We ran HISS on a C dangling bond (backed by three Si) near the interface of SiO2 on the polar faces of 4H-SiC (model 2) (0.8 Å into the 4H-SiC from interface 2, the C face, (000-1), of 4H-SiC against SiO2, total charge 0, reaction: C• + H2 → C-H + H) (remark: one path at one site in one model; the same calculation in HSE06 missed its lab check) and found that its Ea (forward) is 0.49 eV, its ETS − EFS is 0.53 eV and its reaction energy (negative = exothermic) is -0.04 eV. When Si DB with Si_2O backbonding near the SiO2/Si(001) interface (1.2 Å into the Si from interface 1, total charge -1, reaction: Si-H → bare Si + H in a nearby bond) is calculated with HISS (remark: one path at one site in one model; a carrier stays in the bands, so the reacting atoms have another charge; the same calculation in HSE06 missed its lab check), the Ea (forward) is 3.18 eV, the ETS − EFS is 0.60 eV and the reaction energy (negative = exothermic) is 2.58 eV. When near-interfacial V_O in model 2 of an amorphous SiO2/InGaZnO4 bilayer, both layers amorphous (0.5 Å into the amorphous InGaZnO4 from interface 1, total charge +2, reaction: H in the O vacancy + H on a nearby anion → the vacancy + H2) is calculated with DFT-r2SCAN (remark: one path at one site in one model; the reactants have a lower arrangement; not checked against measurements), the Ea (forward) is 0.96 eV and the reaction energy (negative = exothermic) is 0.16 eV. When a regular Si-O bond near the interface of Si4O5N2 on Si(001) (0.7 Å into the Si from interface 1, total charge 0, reaction: Si-O + H2 → Si-H + H-O) is calculated with DFT-r2SCAN (remark: one path at one site in one model; not checked against measurements), the Ea (forward) is 1.21 eV, the ETS − EFS is 1.24 eV and the reaction energy (negative = exothermic) is -0.03 eV. When a Si dangling bond (backed by two Si and one Ge, a centre of the Pb family) near the interface of SiO2 on Si0.75Ge0.25(001) strained to the silicon lattice (0.9 Å into the Si0.75Ge0.25 from interface 1, total charge 0, reaction: Si-H + H′2 → Si-H′ + HH′) is calculated with RPBE (remark: one path at one site in one model; the same calculation in HSE06 missed its lab check), the Ea (forward) is 2.41 eV, the ETS − EFS is 2.27 eV and the reaction energy (negative = exothermic) is 0.13 eV.